Calculated properties

[CCSD(T) with a fixed core hole on r²SCAN+rVV10 geometries] gaseous borazine, B atom (bonded to H and 2 N; one of 3 alike), isolated gas-phase molecule: B 1s XPS peak shift in binding energy, referenced to B with 3 bonded Cl neighbours in BCl₃ vapour = -3.84 eV
[PBEsol ΔSCF on r²SCAN+rVV10 geometries] (0001) surface of β-Si₃N₄ with OH and NH coverages of 6.0 and 6.0 nm⁻², B atom (bonded to 3 F, and to O of the surface) of intact adsorbed BF3, coverage = 0.67/nm2 (remark: not checked against measurements; the surface is metastable, as it has a lower form; a bond of the surface opens): B 1s XPS peak shift in binding energy, referenced to B with 3 bonded F neighbours in BF₃ vapour = -3.80 eV
[r²SCAN ΔSCF on r²SCAN+rVV10 geometries] clean TiN(100) surface, B atom (in B2H5; bonded to 3 H and B, and to Ti of the surface) of the adsorbed product of the step B2H6 → H* + B2H5* (B2H6 dissociates at its B-H bond), coverage = 0.86/nm2 (remark: not checked against measurements; the product may have lower forms): work-function-corrected B 1s BE shift (adsorbate-free surface Φ added) relative to B bonded to 4 H and B in gas-phase B₂H₆ = -4.66 eV, initial-state contribution to the B 1s core-level shift relative to B bonded to 4 H and B in gas-phase B₂H₆ (work function of the adsorbate-free surface added) = -1.12 eV, B 1s binding-energy shift due to final-state screening (relative to B with bonds to 4 H and B in B₂H₆ vapour, after adding the adsorbate-free surface's work function) = -3.54 eV